First-principles data

bare Ta(110) slab, surface Ta atom (bonded to 10 Ta, and to Cl of the adsorbate; level with the adsorbate-free surface's top heavy atom; one of 6 alike) beside reacted AlCl3 (split into Al (on Ta) and 3 × Cl (on Ta)), coverage 0.81 × 10¹⁴ cm⁻² / r2SCAN+rVV10 (remark: other products may be lower) / length of the shortest tantalum–tantalum bond 2.73 angstrom / largest bond length d(Ta–Ta) 3.35 angstrom / substrate–adsorbate bond distance d(Ta–Cl) 2.52 angstrom